First-principles data

Calculations on Ga on As's site near the interface of Al2O3 on In0.5Ga0.5As(110) (5.1 Å into the In0.5Ga0.5As from interface 1, the upper (110) face of In0.5Ga0.5As against Al2O3, at a site bonded to 2 Ga + 2 In) with DFT-r2SCAN (remark: one site in one model; shallow levels aren't counted) yield a charge state with minimum formation energy at the In0.5Ga0.5As VBM of 0.00 e and a stable charge state at the CBM of In0.5Ga0.5As of -1 e.